DFT results

We ran CHGNet 0.3.0 (machine-learned potential) on Co3O4 [Fd-3m] ((001)-plane biaxial strain: +3%) and found that its lowest optical phonon frequency at Γ (imaginary shown as negative) is 96.88 cm^-1.
We ran PBEsol+D3(BJ) on GaAlN2 [P3m1] (+1% biaxial strain in the (0001) plane) and found that its calculated VBM–CBM gap is 2.78 eV.
When PdNiSi2 [Pmn2_1] (-1% [001] uniaxial strain) is calculated with MACE-MPA-0 (machine-learned potential), the strain energy is 0.596 meV per atom and the uniaxial stress σ (positive in tension) is -1.402 GPa.
We ran HSE03 on RbPb2AsBr2 [P-6m2] and found that its calculated minimum direct energy gap is 0.389 eV.